First-principles data

formula; system; method; remark; result
single iridium atom substituted into the tungsten lattice 4.6 Å beneath the (100) face; -; r2SCAN+rVV10 on rescaled rev-vdW-DF2 geometries; the same calculation in rev-vdW-DF2 missed its lab check on pure metals; ΔE_sub (Ir from Ir(s), W to W(s)) 0.54 eV
In at an Ti site in a-Ti₃₅Al₁₅N₅₀; arithmetic mean over sites; PBEsol on r2SCAN geometries; "not checked against measurements; a learned potential made the glass"; substitution energy with bulk In and bulk Ti as reference states 3.74 eV
Bi at an Ta site in a-TaB₂; arithmetic mean over sites; r²SCAN; "not checked against measurements; a learned potential made the glass"; substitution energy with bulk Bi and bulk Ta as reference states 6.05 eV
Cu_Ti defect 3.8 Å beneath the Si/Ti-terminated (0001) surface of Ti₅Si₃; -; BEEF-vdW on rescaled rev-vdW-DF2 geometries; the same calculation in rev-vdW-DF2 missed its lab check on pure metals; ΔE_sub (Cu from Cu(s), Ti to Ti(s)) 1.45 eV
As in place of one Al atom in the top plane of the Al-terminated NiAl(100) surface; -; BEEF-vdW on rescaled rev-vdW-DF2 geometries; "the same calculation in rev-vdW-DF2 missed its lab check on pure metals; the clean slab may be magnetic; metastable, as the impurity lies lower away from the site"; E_subst for As replacing Al, with μ(As) = E(AsH₃, gas) − (3/2)E(H₂, gas) and μ(Al) = E(solid Al) per atom -0.82 eV
single niobium atom substituted into the molybdenum lattice 4.6 Å beneath the (100) face; -; rev-vdW-DF2; this method missed its lab check on pure metals; ΔE_sub (Nb from Nb(s), Mo to Mo(s)) -0.21 eV
Nb in place of one Si atom 5.6 Å below the Si-terminated ZrSi2(021) surface; axes c < a < b, Nb relaxes off the site; RPBE on rescaled rev-vdW-DF2 geometries; the same calculation in rev-vdW-DF2 missed its lab check on pure metals; ΔE_sub (Nb from Nb(s), Si to Si(s)) 1.61 eV
single scandium atom substituted into the rhodium lattice 4.3 Å beneath the (111) face; -; RPBE on rescaled rev-vdW-DF2 geometries; the same calculation in rev-vdW-DF2 missed its lab check on pure metals; ΔE_sub (Sc from Sc(s), Rh to Rh(s)) -1.87 eV
substitutional In at the Mo site 1.7 Å below the Si-terminated (101̄1) surface of hexagonal MoSi₂; In does not stay on-site when relaxed; r2SCAN+rVV10 on rescaled rev-vdW-DF2 geometries; the same calculation in rev-vdW-DF2 missed its lab check on pure metals; "E_subst for In replacing Mo, with μ(In) = E(InH₃, gas) − (3/2)E(H₂, gas) and μ(Mo) = E(solid Mo) per atom -0.22 eV; segregation energy relative to the equivalent site 4.6 Å below the surface (negative if this site is favored) -3.00 eV"
Mg_Ti defect 0.8 Å beneath the Si/Ti-terminated (210) surface of TiSi; axes b < c < a; r2SCAN+rVV10 on rescaled rev-vdW-DF2 geometries; the same calculation in rev-vdW-DF2 missed its lab check on pure metals; "ΔE_sub (Mg from Mg(s), Ti to Ti(s)) 1.49 eV; segregation energy relative to the equivalent site 5.1 Å below the surface (negative if this site is favored) -0.97 eV"
Ta on Ni's site in amorphous Ni55W45; mean over sites; r²SCAN; "not checked against measurements; a learned potential made the glass"; substitution energy with bulk Ta and bulk Ni as reference states 0.29 eV
K at an Ta site in a-Ni₅₀Ta₅₀; arithmetic mean over sites; RPBE on r2SCAN geometries; "not checked against measurements; a learned potential made the glass; only 2 sites gave a value"; substitution energy with bulk K and bulk Ta as reference states 5.60 eV
Rh in place of one Si atom 4.6 Å below the Si/Ti-terminated C54-TiSi2(131) surface; axes a < b < c; RPBE on rescaled rev-vdW-DF2 geometries; the same calculation in rev-vdW-DF2 missed its lab check on pure metals; ΔE_sub (Rh from Rh(s), Si to Si(s)) 0.89 eV
H in place of one Pd atom 2.3 Å below the Pd(111) surface; H sits at the side of the vacancy, whose formation is included; BEEF-vdW on rescaled rev-vdW-DF2 geometries; the same calculation in rev-vdW-DF2 missed its lab check on pure metals; "replacement energy of Pd by H, with ½ H₂(g) as the H source and solid Pd as the Pd reservoir 0.91 eV; segregation energy relative to the equivalent site 4.5 Å below the surface (negative if this site is favored) -0.13 eV"
Ir in place of one Mo atom 4.1 Å below the Si-terminated Mo3Si(110) surface; -; RPBE on rescaled rev-vdW-DF2 geometries; the same calculation in rev-vdW-DF2 missed its lab check on pure metals; ΔE_sub (Ir from Ir(s), Mo to Mo(s)) 0.69 eV
Sn at an Cu site in a-Cu₅₀Zr₅₀; arithmetic mean over sites; r²SCAN; "not checked against measurements; a learned potential made the glass"; substitution energy with bulk Sn and bulk Cu as reference states -0.48 eV
V on Zr's site in amorphous Ru50Zr50; mean over sites; RPBE on r2SCAN geometries; "not checked against measurements; a learned potential made the glass; only 1 site gave a value"; substitution energy with bulk V and bulk Zr as reference states 1.12 eV
Al/Ru-terminated (110) face of RuAl with one hafnium atom substituted at a top-layer aluminum site; -; RPBE on rescaled rev-vdW-DF2 geometries; the same calculation in rev-vdW-DF2 missed its lab check on pure metals; "ΔE_sub (Hf from Hf(s), Al to Al(s)) -0.48 eV; segregation energy relative to the equivalent site 4.2 Å below the surface (negative if this site is favored) -0.14 eV"
Re at an Ni site in a-Ni₅₀Zr₅₀; arithmetic mean over sites; RPBE on r2SCAN geometries; "not checked against measurements; a learned potential made the glass; only 2 sites gave a value"; substitution energy with bulk Re and bulk Ni as reference states 0.79 eV
Ir_Al in CuAl₂(001) (θ phase, Al termination, depth 4.7 Å); -; RPBE on rescaled rev-vdW-DF2 geometries; the same calculation in rev-vdW-DF2 missed its lab check on pure metals; ΔE_sub (Ir from Ir(s), Al to Al(s)) -0.60 eV
single B_Ni substitutional defect in the first atomic layer of ferromagnetic Ni(111); -; RPBE on rescaled rev-vdW-DF2 geometries; the same calculation in rev-vdW-DF2 missed its lab check on pure metals; "substitution energy ΔE_sub (B source: BH₃ gas minus 3/2 H₂, Ni sink: bulk ferromagnetic Ni) -0.46 eV; segregation energy relative to the equivalent site 4.0 Å below the surface (negative if this site is favored) -0.45 eV"
La at an Pd site in a-Pd₈₀Si₂₀; arithmetic mean over sites; r²SCAN; "not checked against measurements; a learned potential made the glass"; substitution energy with bulk La and bulk Pd as reference states -1.03 eV
B at an Ti site in a-Ti₄₂Si₈N₅₀; arithmetic mean over sites; RPBE on r2SCAN geometries; "not checked against measurements; a learned potential made the glass"; substitution energy with bulk B and bulk Ti as reference states 2.44 eV
Ga on one N site 4.8 Å below the N-terminated ε-TaN(101̄1) surface; -; rev-vdW-DF2; this method missed its lab check on pure metals; substitutional formation energy of Ga on the N site, referenced to GaH₃(g) − 3/2 H₂ for Ga and NH₃(g) − 3/2 H₂ for N 5.67 eV
Al₃Ta(110) slab with one Sc atom substituted at the Ta site 1.3 Å below its Al-terminated surface; -; r2SCAN+rVV10 on rescaled rev-vdW-DF2 geometries; the same calculation in rev-vdW-DF2 missed its lab check on pure metals; "ΔE_sub (Sc from Sc(s), Ta to Ta(s)) -0.15 eV; segregation energy relative to the equivalent site 4.0 Å below the surface (negative if this site is favored) -0.25 eV"
Sc in place of one Ni atom 5.0 Å below the Ni/Si-terminated NiSi(010) surface; axes b < a < c; RPBE on rescaled rev-vdW-DF2 geometries; the same calculation in rev-vdW-DF2 missed its lab check on pure metals; formation energy of substitutional Sc on the Ni site, referenced to solid Sc and ferromagnetic solid Ni 1.93 eV
single scandium atom substituted into the ruthenium lattice 4.6 Å beneath the (101̄0) face; -; RPBE on rescaled rev-vdW-DF2 geometries; the same calculation in rev-vdW-DF2 missed its lab check on pure metals; ΔE_sub (Sc from Sc(s), Ru to Ru(s)) -0.23 eV
Sc in place of one Si atom in the top plane of the Si-terminated MnP-type RhSi(011) surface; axes b < a < c; RPBE on rescaled rev-vdW-DF2 geometries; the same calculation in rev-vdW-DF2 missed its lab check on pure metals; "ΔE_sub (Sc from Sc(s), Si to Si(s)) -0.20 eV; segregation energy relative to the equivalent site 4.2 Å below the surface (negative if this site is favored) -1.27 eV"
substitutional Zr at the Co site 1.9 Å below the Co/Si-terminated CoSi₂(110) surface; Zr does not stay on-site when relaxed; BEEF-vdW on rescaled rev-vdW-DF2 geometries; "the same calculation in rev-vdW-DF2 missed its lab check on pure metals; a host atom moved far off its site"; "formation energy of substitutional Zr on the Co site, referenced to solid Zr and ferromagnetic solid Co 0.92 eV; segregation energy relative to the equivalent site 3.8 Å below the surface (negative if this site is favored) -1.06 eV"